DFT results

When ZrTiSiGe (Pmm2) is calculated with PBEsol, the maximum first-shell Ge–neighbour separation r_max is 2.990 Å.
When a sheet of Ti2N2FBr (+1.5% biaxial strain in its plane) is calculated with PET-OMat-S (machine-learned potential), the minimum optical phonon frequency ω_min at the Γ point (imaginary modes negative) is -138.7 cm^-1.